- TaIr2Ga (space group I4/mmm): DFT (PBEsol) incompressibility 281 GPa
- Mg2CuInSe4 (space group Cm), neutral indium vacancy (V_{In}), 32-atom supercell, elemental reference states: r²SCAN+D3(BJ)-ATM ΔEf 3.3 eV
- CaMg5AlGa (space group C2/c): DFT-LDA (remark: doubtful: it includes the strain energy of another functional's geometry) formation energy per atom -0.1 eV atom⁻¹
- Zr5Se4(110) surface (space group I4/m), 21.9-Å-thick slab: r²SCAN+SOC WF 3.4 eV